{"formula": "BeZnSnGeP4", "sg": "C2", "xc": "PET-MAD-S 1.6 (machine-learned potential)", "mean atomic volume [Å³ per atom]": 20}
{"formula": "monoclinic magnesium cobalt silicide Mg₂Co₂Si₃", "sg": "#12", "xc": "PET-OMat-S (machine-learned potential)", "mean atomic volume [Å³ per atom]": 14}